At the r2SCAN+rVV10 level, Ge₈Te₇Se (space group R3m, #160) shows a bulk modulus of 37 GPa.

According to r²SCAN, Sc₃Zr₅Ga₂C₅Br (space group R3m, #160) has a density of 5.64 g/cm³, an energy above competing phases of 43 meV/atom, a cohesive energy of 6.31 eV/atom and a states at Fermi level of 0.30 per eV per atom.

According to r²SCAN, WO₃ (space group Cc, #9) has an electron hopping barrier of 0.14 eV.

According to r²SCAN, Nb₁₁Pd (space group P4/mmm, #123) has a shear modulus of 41 GPa and a Young's modulus of 113 GPa.

According to r²SCAN, W₅TcAs₁₂ (space group P1̄, #2) has a volume of 16.9 Å³ per atom.

At the r²SCAN level, Cs₂InGaSe₄ (space group C2, #5) shows a formation energy of -1.14 eV per atom.

According to r²SCAN, Zn₂BeS₃ (space group Cmc2₁, #36) has a shear modulus of 42 GPa and a Young's modulus of 107 GPa.

At the r2SCANh level, Ca₄Sn₃(AsS₆O₂₄)(AsO₄)(SO₄)₅ (space group P1, #1) shows a formation energy of -1.73 eV per atom.